Simulation summary

compound  symmetry  method  result
V2O2(CN2)  P-3m1, no. 164  r2SCAN meta-GGA  field gradient Vzz (V) 3.29 ×10²¹ V/m²; field gradient's asymmetry (V) 0.00; quadrupole coupling size (V) 4.14 MHz; highest NQR line (V) 0.886 MHz; field gradient Vzz (C) -3.96 ×10²¹ V/m²; field gradient's asymmetry (C) 0.00
hollandite-type KIr4O8  C2/m, no. 12  r2SCAN meta-GGA  field gradient Vzz (K) 7.68 ×10²¹ V/m²; field gradient's asymmetry (K) 0.20; quadrupole coupling size (K) 11.2 MHz; highest NQR line (K) 5.63 MHz
BaMg2PtGa intermetallic  I4mm, no. 107  r2SCAN meta-GGA  field gradient Vzz (Ba) 8.54 ×10²¹ V/m²; field gradient's asymmetry (Ba) 0.00; quadrupole coupling size (Ba) 48.7 MHz; highest NQR line (Ba) 24.4 MHz; field gradient Vzz (Mg) -0.93 ×10²¹ V/m²; field gradient's asymmetry (Mg) 0.23
Sc2RuZnC  P4/mmm  r2SCAN meta-GGA  field gradient Vzz (C) -2.60 ×10²¹ V/m²; field gradient's asymmetry (C) 0.00
calcium copper zinc phosphide (Ca4Cu3Zn2P5)  P63/mmc, no. 194  r2SCAN meta-GGA  field gradient Vzz (Zn) 1.66 ×10²¹ V/m²; field gradient's asymmetry (Zn) 0.00; quadrupole coupling size (Zn) 4.90 MHz; highest NQR line (Zn) 1.47 MHz
ScCuAl intermetallic  Imma, no. 74  r2SCAN meta-GGA  field gradient Vzz (Sc) -0.37 ×10²¹ V/m²; field gradient's asymmetry (Sc) 0.42; quadrupole coupling size (Sc) 1.97 MHz; highest NQR line (Sc) 0.414 MHz; field gradient Vzz (Cu) -1.90 ×10²¹ V/m²; field gradient's asymmetry (Cu) 0.88
nickel aluminum silicide (Ni4AlSi)  Pmc21, no. 26  r2SCAN meta-GGA  field gradient Vzz (Al) 1.25 ×10²¹ V/m²; field gradient's asymmetry (Al) 0.27; quadrupole coupling size (Al) 4.42 MHz; highest NQR line (Al) 1.31 MHz; field gradient Vzz (Si) 2.83 ×10²¹ V/m²; field gradient's asymmetry (Si) 0.10
Hg2PdF4  Immm  r2SCAN+rVV10  field gradient Vzz (F) 12.0 ×10²¹ V/m²; field gradient's asymmetry (F) 0.43
thallium bismuth scandium telluride (Tl3Bi2ScTe6)  C2/m, no. 12  r2SCAN+rVV10  field gradient Vzz (Bi) -4.24 ×10²¹ V/m²; field gradient's asymmetry (Bi) 0.02; quadrupole coupling size (Bi) 43.3 MHz; highest NQR line (Bi) 7.22 MHz; field gradient Vzz (Sc) 0.162 ×10²¹ V/m²; field gradient's asymmetry (Sc) 0.73
SrAuAl6 intermetallic  P4/mmm, no. 123  r2SCAN meta-GGA  field gradient Vzz (Sr) 3.01 ×10²¹ V/m²; field gradient's asymmetry (Sr) 0.00; quadrupole coupling size (Sr) 22.2 MHz; highest NQR line (Sr) 3.70 MHz
RbCd(CO3)F  P-6m2, no. 187  r2SCAN meta-GGA  field gradient Vzz (Rb) -7.09 ×10²¹ V/m²; field gradient's asymmetry (Rb) 0.00; quadrupole coupling size (Rb) 22.9 MHz; highest NQR line (Rb) 11.5 MHz; field gradient Vzz (Cd) -1.33 ×10²¹ V/m²; field gradient's asymmetry (Cd) 0.00
cesium potassium uranium chloride (Cs2KUCl6)  Fm-3m, no. 225  r2SCAN+U  field gradient Vzz (Cs) 0.00 ×10²¹ V/m²; field gradient Vzz (K) 0.00 ×10²¹ V/m²; field gradient Vzz (U) 0.00 ×10²¹ V/m²; field gradient Vzz (Cl) 1.44 ×10²¹ V/m²; field gradient's asymmetry (Cl) 0.00; quadrupole coupling size (Cl) 2.85 MHz
potassium mercury plutonium oxide (K2HgPu3O12)  P-1, no. 2  r2SCAN+U  field gradient Vzz (K) -2.40 ×10²¹ V/m²; field gradient's asymmetry (K) 0.84; quadrupole coupling size (K) 3.50 MHz; highest NQR line (K) 1.95 MHz
Ca2NiRh4B4  Fmmm  r2SCAN meta-GGA  field gradient Vzz (Ca) -3.80 ×10²¹ V/m²; field gradient's asymmetry (Ca) 0.69; quadrupole coupling size (Ca) 3.75 MHz; highest NQR line (Ca) 0.764 MHz; field gradient Vzz (Ni) -2.04 ×10²¹ V/m²; field gradient's asymmetry (Ni) 0.37
strontium magnesium zinc germanide (SrMg2Zn2Ge2)  R-3m, no. 166  r2SCAN meta-GGA  field gradient Vzz (Sr) -0.53 ×10²¹ V/m²; field gradient's asymmetry (Sr) 0.00; quadrupole coupling size (Sr) 3.91 MHz; highest NQR line (Sr) 0.652 MHz; field gradient Vzz (Mg) 0.10 ×10²¹ V/m²; field gradient's asymmetry (Mg) 0.00
zirconium zinc carbide (Zr3ZnC)  Cmmm, no. 65  r2SCAN meta-GGA  field gradient Vzz (C) 0.18 ×10²¹ V/m²; field gradient's asymmetry (C) 0.76
cerium cobalt bromide (Ce6CoBr10)  P-1, no. 2  r2SCAN+rVV10  field gradient Vzz (Co) 18.0 ×10²¹ V/m²; field gradient's asymmetry (Co) 0.05; quadrupole coupling size (Co) 183 MHz; highest NQR line (Co) 39.2 MHz
Sc2Fe2Si2C  C2/m  r2SCAN meta-GGA  field gradient Vzz (Sc) 0.78 ×10²¹ V/m²; field gradient's asymmetry (Sc) 0.30; quadrupole coupling size (Sc) 4.14 MHz; highest NQR line (Sc) 0.879 MHz; field gradient Vzz (Fe) 1.87 ×10²¹ V/m²; field gradient's asymmetry (Fe) 0.42
Sc4C2S  Cmcm, no. 63  r2SCAN meta-GGA  field gradient Vzz (C) 0.38 ×10²¹ V/m²; field gradient's asymmetry (C) 0.31; field gradient Vzz (S) -2.98 ×10²¹ V/m²; field gradient's asymmetry (S) 0.67; quadrupole coupling size (S) 5.00 MHz; highest NQR line (S) 2.68 MHz
MgHfCuIn intermetallic  P4mm, no. 99  r2SCAN meta-GGA  field gradient Vzz (Mg) -0.11 ×10²¹ V/m²; field gradient's asymmetry (Mg) 0.00; quadrupole coupling size (Mg) 0.530 MHz; highest NQR line (Mg) 0.159 MHz; field gradient Vzz (Hf) 10.2 ×10²¹ V/m²; field gradient's asymmetry (Hf) 0.00
ZnInAlTeSe3  P1, no. 1  r2SCAN+rVV10  field gradient Vzz (Zn) 0.89 ×10²¹ V/m²; field gradient's asymmetry (Zn) 0.60; quadrupole coupling size (Zn) 2.61 MHz; highest NQR line (Zn) 0.739 MHz; field gradient Vzz (In) -1.53 ×10²¹ V/m²; field gradient's asymmetry (In) 0.96
Pr(SO4)Cl  P21/c, no. 14  r2SCAN meta-GGA  field gradient Vzz (S) -1.57 ×10²¹ V/m²; field gradient's asymmetry (S) 0.91; quadrupole coupling size (S) 2.64 MHz; highest NQR line (S) 1.49 MHz; field gradient Vzz (Cl) -3.94 ×10²¹ V/m²; field gradient's asymmetry (Cl) 0.55
NiRh4 intermetallic  Immm, no. 71  r2SCAN meta-GGA  field gradient Vzz (Ni) -1.54 ×10²¹ V/m²; field gradient's asymmetry (Ni) 0.36; quadrupole coupling size (Ni) 6.02 MHz; highest NQR line (Ni) 3.08 MHz
Ba2LaNbO6  R-3  r2SCAN meta-GGA  field gradient Vzz (Ba) 5.96 ×10²¹ V/m²; field gradient's asymmetry (Ba) 0.00; quadrupole coupling size (Ba) 34.0 MHz; highest NQR line (Ba) 17.0 MHz; field gradient Vzz (La) 7.27 ×10²¹ V/m²; field gradient's asymmetry (La) 0.00
terbium cobalt iodide (Tb2Co2I)  P63/mmc, no. 194  r2SCAN meta-GGA  field gradient Vzz (Co) 3.81 ×10²¹ V/m²; field gradient's asymmetry (Co) 0.00; quadrupole coupling size (Co) 38.7 MHz; highest NQR line (Co) 8.30 MHz; field gradient Vzz (I) 13.8 ×10²¹ V/m²; field gradient's asymmetry (I) 0.00
potassium aluminum phosphide (KAlP)  C2/m, no. 12  r2SCAN meta-GGA  field gradient Vzz (K) -0.79 ×10²¹ V/m²; field gradient's asymmetry (K) 0.06; quadrupole coupling size (K) 1.15 MHz; highest NQR line (K) 0.574 MHz; field gradient Vzz (Al) -1.39 ×10²¹ V/m²; field gradient's asymmetry (Al) 0.58
CuBS2  P21  r2SCAN meta-GGA  field gradient Vzz (Cu) 3.80 ×10²¹ V/m²; field gradient's asymmetry (Cu) 0.84; quadrupole coupling size (Cu) 20.2 MHz; highest NQR line (Cu) 11.2 MHz; field gradient Vzz (B) 1.93 ×10²¹ V/m²; field gradient's asymmetry (B) 0.36
yttrium scandium zirconium oxide (Y2ScZrO)  P4/mmm, no. 123  r2SCAN meta-GGA  field gradient Vzz (Zr) 0.18 ×10²¹ V/m²; field gradient's asymmetry (Zr) 0.00; quadrupole coupling size (Zr) 0.758 MHz; highest NQR line (Zr) 0.227 MHz; field gradient Vzz (O) -1.76 ×10²¹ V/m²; field gradient's asymmetry (O) 0.00
MgSb2Se4  Cmc21  r2SCAN+rVV10  field gradient Vzz (Mg) -0.56 ×10²¹ V/m²; field gradient's asymmetry (Mg) 0.12; quadrupole coupling size (Mg) 2.72 MHz; highest NQR line (Mg) 0.812 MHz
ScMg2Zn3 intermetallic  P-3m1, no. 164  r2SCAN meta-GGA  field gradient Vzz (Sc) -0.41 ×10²¹ V/m²; field gradient's asymmetry (Sc) 0.00; quadrupole coupling size (Sc) 2.17 MHz; highest NQR line (Sc) 0.465 MHz
Y2Pd3Al5 intermetallic  Ibam, no. 72  r2SCAN meta-GGA  field gradient Vzz (Y) 3.77 ×10²¹ V/m²; field gradient's asymmetry (Y) 0.09
francium tungsten hydride (Fr3WH7)  Fmm2, no. 42  r2SCAN meta-GGA  field gradient Vzz (W) 19.1 ×10²¹ V/m²; field gradient's asymmetry (W) 0.10